Computed values

Ir1 W1, (110)-oriented film, about 8 Å thick, with Pt for the outermost Ir | DFT-HSE06 | computed electronic band gap 0.00 eV
tetragonal Nb1 Pt12 Zn3 (#123), Ag incorporated on the Pt sublattice (site 1 of 5), 1 in 24 | DFT-PBEsol | DOS within ~0.4 eV of EF 0.632 states/eV per atom
InAl3P2As2 (R3m) | DFT-HSE06 | computed maximum gap around the Fermi energy 2.077 eV | computed energy gap between occupied and unoccupied states 2.077 eV
orthorhombic Al5 Cu2 Ni2 Ru1 (#38) | DFT-r2SCAN | elastic Debye temperature θD 507.7 K
La2SnO (P4/nmm), (100) surface, 9.4 Å film | r²SCAN+D3(BJ) | workfunction 2.61 eV
Ag2AlF5 (Immm) | DFT-r2SCAN (remark: doubtful) | hole effective mass mh* harmonically averaged over directions 4.783 mₑ
hexagonal As1 Au1 Ca1 (#187), (11-20) facet, 10.8 Å film | BEEF-vdW | computed electronic band gap 0.00 eV
tetragonal H4 K2 Mg1 (#139), (0 0 1) facet, 20.1 Å film | DFT-HSE06 | electron affinity (EA) 0.61 eV
Mg6AgAl (I4/mmm), (100) surface, 11.2 Å film | DFT (LDA) (remark: doubtful: it includes the strain energy of another functional's geometry) | specific surface energy 0.84 J/m^2
monoclinic As1 Ga4 N1 P2 (#8), C incorporated on the N sublattice, 1 in 4 | vdW-DF3-opt2 (remark: doubtful: it includes the strain energy of another functional's geometry) | energy of substitution 1.84 eV
beta-sulfur trioxide | HSE06+D3 | computed maximum gap around the Fermi energy 7.829 eV | computed energy gap between occupied and unoccupied states 7.829 eV
tetragonal Al1 As4 In4 P1 (#119), Zn incorporated on the In sublattice (next to 2 As and 2 P), 1 in 12 | DFT-PBEsol (remark: doubtful: it relaxed to a cell whose proportions differ from the given one's by over 8%) | energy of substitution 0.57 eV
monoclinic Al4 N3 P1 (#6) | DD-PBE0 | computed maximum gap around the Fermi energy 1.686 eV | computed energy gap between occupied and unoccupied states 1.686 eV
orthorhombic Br2 I1 Ti1 (#40) | DFT (LDA) | total magnetic moment per atom 0.00 μB per atom
monoclinic Br12 Ir2 K1 Na2 Rb3 (#8) | DFT-r2SCAN (remark: doubtful: it includes the strain energy of another functional's geometry) | ΔHf -1.44 eV/atom
tetragonal Ag1 Sc2 Zr2 (#139), (1 1 0) facet, 4.5 Å film | DFT (LDA) | workfunction 3.76 eV
TiIr3 (P63/mmc) | DFT-r2SCAN | DOS within ~0.4 eV of EF 0.749 states/eV per atom
hexagonal C2 Ga1 Zn1 Zr4 (#187), (11-20) facet, 4.9 Å film | EV93 | DOS within ~0.2 eV of EF 0.884 states/eV per atom
tetragonal neptunium diarsenide (#129) | DFT-HSE06 | DOS within ~0.2 eV of EF 0.290 states/eV per atom | spin polarization around the Fermi energy 19.54 % | max. atomic spin moment ms 2.981 Bohr magnetons; vs experiment: ordered moment = 1.45 μB (ZrSiS type, for Np)
rhombohedral S3 Sn1 Sr1 (#148), (11-20) facet, 6.8 Å film | DFT-PBEsol | specific surface energy 0.34 J/m^2
tetragonal calcium tungstate, Te incorporated on the Ca sublattice, 1 in 8 | DFT-PBEsol (remark: doubtful: two programs disagree under PBEsol) | energy of substitution 8.61 eV
tetragonal La1 Rh2 Si1 Zn1 (#129), neutral Si vacancy, 30-atom cell | DFT-HSE06 | DOS within ~0.4 eV of EF 0.334 states/eV per atom
monoclinic Au1 Cu1 F5 (#15), Cr incorporated on the Cu sublattice, 1 in 4 | r²SCAN+rVV10 | energy of substitution -4.24 eV
chalcopyrite MgSiP2 (I-42d), Rh substituting for Si, 1 in 10 | DFT-r2SCAN | energy of substitution 1.64 eV